Computed values

According to HSE06 hybrid DFT, Ga-site Li (Li_Ga) in alpha-gallium nitride (charge -1, spin 1/2, about C3v symmetry, nucleus: Ga with 4 N at 1.95 to 1.96 Å, 2.97 Å from the atom with the most spin) (remark: the isotropic part lacks core polarization) has a ⁶⁹Ga isotropic hyperfine coupling of -4.79 MHz and an anisotropic part (A∥ − a_iso)/2 of the ⁶⁹Ga hyperfine interaction of 0.33 MHz.